First-principles data

* AuCuO4Cl2, sheet: GGA-PBEsol electron effective mass m* 1.58 m_e
* titanium tungsten oxide (TiWO5) (Cc, #9), under biaxial strain of +2.4% in the (100) plane: GGA-PBE longest W–neighbour distance in the first coordination sphere 2.252 Å, lattice strain Δd/d_0 of the (100) planes -1.123 %